Crystal  Symmetry  System  Theory  Remark  Result
AsK4PZn  R3m  neutral P-on-As antisite (PAs), 28-atom supercell, elemental reference states  PBEsol  -  ΔEf 0.15 eV
Ga2Al2NP3  C2  Ge substituting for N, 1 in 4  PBE  doubtful  net spin magnetization integrated over the cell 0.104 Bohr magnetons; largest local magnetic moment (spin contribution) 0.025 Bohr magnetons